First-principles data

| formula | symmetry | case | functional | remark | result |
|---|---|---|---|---|---|
| CoNi₂InSb | P6̄m2 | neutral point defect Inᵢ, 30-atom supercell | SCAN | - | DOS near EF (about ±0.4 eV) 0.757 states/eV per atom |
| Sr₂PdCu₄Sb₃ | P4̄m2 | neutral point defect Arᵢ, 30-atom supercell | HSE12 | - | DOS near EF (about ±0.4 eV) 0.171 states/eV per atom |
| SrAg₂Al₂ | Cmme | - | optB88-vdW | - | DOS near EF (about ±0.4 eV) 0.498 states/eV per atom |
| Sc₆IrAg₅ | C2/m | - | optPBE-vdW | - | DOS near EF (about ±0.4 eV) 0.855 states/eV per atom |
| D03 triiron silicide | - | point defect Pd_Fe (next to 8 Fe), 8.33% Pd substitution | DFT (LDA) | - | DOS near EF (about ±0.4 eV) 1.069 states/eV per atom; spin polarization P close to the Fermi level 16.22 %; net spin magnetic moment per cell 15.66 Bohr magnetons; maximum atom-resolved spin moment 2.352 Bohr magnetons |
| CoGaGe | Pnma | Al substituting for Co, 1 in 8 | DFT-PBEsol | - | DOS near EF (about ±0.4 eV) 0.530 states/eV per atom |
| Cs3PtO4 | I4/mmm | Se substituting for O, 1 in 16 | DFT-PBEsol | doubtful: the cell isn't fully relaxed | DOS near EF (about ±0.4 eV) 0.977 states/eV per atom |
| AgCu₂I₄ | C2 | - | DFT-HSE06 | - | DOS near EF (about ±0.4 eV) 0.564 states/eV per atom |
| CaYAgCu | F4̄3m | - | DFT-r2SCAN | - | DOS near EF (about ±0.4 eV) 0.672 states/eV per atom |
| Ti₂Mo₂C₃ | P1̄ | - | DFT-PBEsol | - | DOS near EF (about ±0.4 eV) 0.446 states/eV per atom |
| Nb₂VWC₃ | R3m | neutral point defect Nb_W, 28-atom supercell | DFT-r2SCAN | - | DOS near EF (about ±0.4 eV) 0.372 states/eV per atom |
| Mg5Rh2Pt | Pbam | - | DFT-r2SCAN | - | DOS near EF (about ±0.4 eV) 0.379 states/eV per atom |
| Lu6Zn5Si | Cmmm | - | DFT-PBEsol | - | DOS near EF (about ±0.4 eV) 0.640 states/eV per atom |
| La₈Ge₅Bi | I4̄ | point defect Si_Ge (site 1 of 2), substituted fraction x = 1/10 | DFT-PBEsol | - | DOS near EF (about ±0.4 eV) 0.645 states/eV per atom |
| Zr₃PdZn₈ | Cm | neutral point defect Vac_Zn (site 1 of 4), 36-atom supercell | DFT-r2SCAN | - | DOS near EF (about ±0.4 eV) 0.570 states/eV per atom |
| rock-salt NbC | Fm-3m | P substituting for C, 1 in 16 | DFT-r2SCAN | - | DOS near EF (about ±0.4 eV) 0.327 states/eV per atom |